First-principles data

At the r²SCAN+D3(BJ) level, Sb_Se (3-fold site) in rhombohedral Bi2Se3 (1 in every 21 substituted) shows a unit-cell edge length a of 4.152 Å, a unit-cell parameter c of 29.13 Å, a mean dopant–neighbour distance over the 3 closest atoms of 2.998 Å and a ΔV_atom/V_atom of -0.438 %. According to GGA-PBEsol, a thin film exposing the (100) face of Ni2Pt4Co3 (roughly 8 angstroms thick, using the ordered phase's crystallographic axes) has a unit-cell edge length a of 3.725 Å, a b of 7.834 Å, a mean distance to the closest neighbouring atom of 2.477 Å and a thickness between the outermost atoms of 6.301 Å.